Simulation summary

Compound & Symmetry & Theory & Remark & ΔH$_{mix}$ relative to Ga$_{7}$As$_{4}$Sb$_{3}$ (R3) and Ga$_{7}$P$_{4}$Sb$_{3}$ (R3) [meV per atom] \\
\hline
Ga7As2P2Sb3 & P1 & HSEsol & doubtful: it includes the strain energy of another functional's geometry & -0.481 \\